Formula	Space group	Case	Theory	Electron band mass [m_e]
ordered Mg<sub>0.5</sub>Cd<sub>0.5</sub>GeAs<sub>2</sub>	I-4, No. 82	m/n superlattice, m = 1, n = 1	SCAN	0.05